First-principles data

crystal  space group  case  functional  remark  result
InGaS3  R3c  Pb incorporated on the In sublattice (PbIn), 1 out of 6  DFT (PBE)  doubtful  net spin moment of the cell 0.250 μB; largest spin moment on one atom 0.032 μB
PbZnS2  R-3m  Bi incorporated on the Pb sublattice (BiPb), 1 in every 8, with -4.5% equibiaxial strain parallel to (0001) in the ordered crystal's frame  rev-vdW-DF2  doubtful  net spin moment of the cell 0.357 μB; largest spin moment on one atom 0.034 μB
MoO3-II  -  neutral O vacancy (VO) (site 2 of 3), supercell of 32 atoms  rVV10  doubtful  net spin moment of the cell 0.409 μB; largest spin moment on one atom 0.041 μB
CdZnIn4O8  F-43m  N substituting for O (next to 1 Cd and 3 In), 6.25% N  DFT-LDA  -  net spin moment of the cell 1 μB; largest spin moment on one atom 0.505 μB
BiSb3Te6  Cm  Ti incorporated on the Sb sublattice (TiSb) (site 2 of 3), 1 out of 9  DFT-LDA  -  net spin moment of the cell 0.969 μB; largest spin moment on one atom 0.626 μB
SiO2  Pna2_1  Sb incorporated on the Si sublattice (SbSi), Sb doping level: 25%  DFT (PBEsol)  -  net spin moment of the cell 1 μB; largest spin moment on one atom 0.217 μB
Al2O3  R-3  Ge incorporated on the Al sublattice (GeAl) (site 2 of 3), Ge doping level: 6.25%  DFT (PBEsol)  -  net spin moment of the cell 0.998 μB; largest spin moment on one atom 0.284 μB
Al2SeS  -  neutral Al vacancy (next to 1 Al and 3 S) in a sheet, 36-atom cell  revPBE+D3(BJ)  -  net spin moment of the cell 1 μB; largest spin moment on one atom 0.096 μB
In4Al2As5Sb  Cm  neutral As vacancy (VAs) (site 4 of 5), supercell of 36 atoms  HSE06 hybrid DFT  doubtful  net spin moment of the cell 1 μB
MgZnO2  P3m1  neutral Mg vacancy, 36-atom cell  DFT (PBEsol)  -  net spin moment of the cell 1.962 μB; largest spin moment on one atom 0.241 μB
Sn9Si3O16  C222  neutral H interstitial (H_i), supercell of 28 atoms  r²SCAN+rVV10  doubtful  net spin moment of the cell 0.500 μB; largest spin moment on one atom 0.131 μB
Ga4Al2N3P3  P3m1  S substituting for P (site 1 of 3), 1 in 9  r2SCAN meta-GGA  doubtful  net spin moment of the cell 0.001 μB; largest spin moment on one atom 0.000 μB